Simulation summary

PtCuSn2 [Pnnm], -3% biaxial strain parallel to (001) / DFT-PBE / electronic density of states near the Fermi level (within about 0.2 eV) 0.412 states/eV per atom / E_strain 20.08 meV atom⁻¹
ZrTaC2 [P4/mmm] / DFT-PBE / electronic density of states near the Fermi level (within about 0.2 eV) 0.286 states/eV per atom / mean magnitude of the group velocity on the Fermi surface 7.427 10⁵ m/s
GeGa2Te4 [R-3m], +3% uniaxial strain along [0001], other dimensions held / rev-vdW-DF2 / electronic density of states near the Fermi level (within about 0.2 eV) 0.385 states/eV per atom / E_strain 1.817 meV atom⁻¹ / uniaxial stress (tension positive) 0.875 GPa
InVO3 [R3c] / WC / electronic density of states near the Fermi level (within about 0.2 eV) 0.604 states/eV per atom / spin polarization near the Fermi level 96.51 % / largest atomic spin magnetic moment 1.606 Bohr magnetons
ZrNbC2 [P4/mmm] / DFT-PBEsol / electronic density of states near the Fermi level (within about 0.2 eV) 0.318 states/eV per atom / mean magnitude of the group velocity on the Fermi surface 6.604 10⁵ m/s / Hill shear modulus 202.6 GPa / VRH-averaged elastic modulus E 489.0 GPa / elastic constant C11 528.6 GPa / elastic constant C12 187.7 GPa [observed: Zr0.5Nb0.5C (alloy, Fm-3m): Young's modulus = 451 GPa (before irradiation)]
RbIn3C5 [Amm2] / DFT-PBE (remark: doubtful) / electronic density of states near the Fermi level (within about 0.2 eV) 0.354 states/eV per atom
Si2SeCTe5 [P3m1], at a pressure of 1 GPa / LDA (VWN) (remark: doubtful) / electronic density of states near the Fermi level (within about 0.2 eV) 0.159 states/eV per atom
SnSeTe [P-3m1] / PBE+D3(BJ) / electronic density of states near the Fermi level (within about 0.2 eV) 0.461 states/eV per atom
SnNb2S6, sheet / DFT-PBE / electronic density of states near the Fermi level (within about 0.2 eV) 0.210 states/eV per atom
HfSnS4 [P-4m2] / RPBE / electronic density of states near the Fermi level (within about 0.2 eV) 0.087 states/eV per atom
TiNBr [Cmmm], at a pressure of 6 GPa / revPBE / electronic density of states near the Fermi level (within about 0.2 eV) 0.281 states/eV per atom
Sb [Pm-3m], at 2 GPa / DFT-PBE (remark: doubtful) / electronic density of states near the Fermi level (within about 0.2 eV) 0.472 states/eV per atom
LiMgIn2 [F-43m] / DFT-PBE / electronic density of states near the Fermi level (within about 0.2 eV) 0.489 states/eV per atom / mean magnitude of the group velocity on the Fermi surface 9.413 10⁵ m/s
Fe3Ni [Pm-3m] / PW91 (remark: doubtful) / electronic density of states near the Fermi level (within about 0.2 eV) 1.976 states/eV per atom / mean magnitude of the group velocity on the Fermi surface 2.506 10⁵ m/s
Al2CoCu [P4/mmm], +1.6% uniaxial deformation along [110] / DFT (LDA) / electronic density of states near the Fermi level (within about 0.2 eV) 0.513 states/eV per atom / mean magnitude of the group velocity on the Fermi surface 4.331 10⁵ m/s / E_strain 2.018 meV atom⁻¹ / uniaxial stress (tension positive) 3.121 GPa
hcp Nb [P63/mmc] / DFT (LDA) / electronic density of states near the Fermi level (within about 0.2 eV) 1.331 states/eV per atom / structural energy difference ΔE relative to the bcc phase 314.3 meV atom⁻¹
Nb6CoCu [Pm-3], +0.8% uniaxial strain along [001] / DFT-r2SCAN / electronic density of states near the Fermi level (within about 0.2 eV) 0.860 states/eV per atom / E_strain 0.969 meV atom⁻¹ / uniaxial stress (tension positive) 2.542 GPa
Zr3CN [R3m] / DFT-PBE / electronic density of states near the Fermi level (within about 0.2 eV) 0.694 states/eV per atom
LaNiHgSi [Cmmm] / DFT-PBE / electronic density of states near the Fermi level (within about 0.2 eV) 0.682 states/eV per atom
Pb4C3Ge [P3m1] / r2SCAN+rVV10 / electronic density of states near the Fermi level (within about 0.2 eV) 0.292 states/eV per atom
Ir2Co3Ni [C2/m] / DFT-PBEsol / electronic density of states near the Fermi level (within about 0.2 eV) 1.331 states/eV per atom / spin polarization near the Fermi level -14.35 % / largest atomic spin magnetic moment 1.547 Bohr magnetons
ordered In0.5Al0.5Bi [R-3m], +3% uniaxial deformation along [0001] / DFT (LDA) / electronic density of states near the Fermi level (within about 0.2 eV) 0.600 states/eV per atom / mean magnitude of the group velocity on the Fermi surface 8.144 10⁵ m/s
Mg2AgSn2 [I41/amd] / DFT-PBEsol / electronic density of states near the Fermi level (within about 0.2 eV) 0.416 states/eV per atom
Ti4Co5Ni [P4/mmm], -0.5% biaxial strain parallel to (110) / DFT-PBEsol (remark: doubtful) / electronic density of states near the Fermi level (within about 0.2 eV) 1.125 states/eV per atom / largest atomic spin magnetic moment 0.377 Bohr magnetons
PbSiGe2 [R3m], [0001] axis strained by +2.4%, remaining dimensions unchanged / DFT-PBEsol / electronic density of states near the Fermi level (within about 0.2 eV) 0.171 states/eV per atom / mean magnitude of the group velocity on the Fermi surface 6.489 10⁵ m/s / E_strain 4.722 meV atom⁻¹ / uniaxial stress (tension positive) 2.281 GPa
NbTaC2 [P4/mmm] / DFT-r2SCAN / electronic density of states near the Fermi level (within about 0.2 eV) 0.326 states/eV per atom / mean magnitude of the group velocity on the Fermi surface 8.988 10⁵ m/s / Hill shear modulus 234.9 GPa / VRH-averaged elastic modulus E 568.2 GPa / elastic constant C11 621.2 GPa / elastic constant C12 234.7 GPa
antiperovskite Cu3PdN, -1.5% biaxial strain parallel to (110) / WC / electronic density of states near the Fermi level (within about 0.2 eV) 0.093 states/eV per atom / E_strain 4.866 meV atom⁻¹
VCl3, sheet, -1.2% biaxial strain in its plane / BLYP / electronic density of states near the Fermi level (within about 0.2 eV) 0.885 states/eV per atom / spin polarization near the Fermi level 100 % / largest atomic spin magnetic moment 2.045 Bohr magnetons / E_strain 2.041 meV atom⁻¹ / mean normal membrane stress (tension positive) -0.464 N/m
W6RhPt [P4/mmm], under biaxial strain of +2% in the (001) plane, other dimensions fixed / LAK / electronic density of states near the Fermi level (within about 0.2 eV) 0.813 states/eV per atom
MgSiSb2 [R-3m] / DFT-PBE / electronic density of states near the Fermi level (within about 0.2 eV) 0.550 states/eV per atom / mean magnitude of the group velocity on the Fermi surface 6.998 10⁵ m/s / E − E(Pna21) 107.9 meV atom⁻¹
ThPt2Si2 [P4/nmm] / DFT-r2SCAN / electronic density of states near the Fermi level (within about 0.2 eV) 0.302 states/eV per atom
TaW2S5Se, two-dimensional crystal / DFT-PBE / electronic density of states near the Fermi level (within about 0.2 eV) 0.329 states/eV per atom